Calculated properties

Formula & Space group & Case & Method & Lattice parameter along the a axis [angstrom] & c-axis lattice parameter [angstrom] & Average nearest-neighbor distance at the 4-coordinate dopant site [angstrom] & Change in average atomic volume [%] \\
\hline
Ge3Si & R3m & Sb substituting for Ge (next to 4 Ge), 1 in 21 & GGA-PBEsol & 3.992 & 19.64 & 2.633 & 1.830 \\